1. Cl substituting for Al at the Σ5 (210)[001] symmetric tilt grain boundary in CsCl-type NiAl, 2.73 solute atoms per nm²: r2SCAN shortest Cl–Ni interatomic distance 2.23 Å, q_Bader(Cl solute) -0.63 e, expansion normal to the boundary relative to the clean boundary 0.12 Å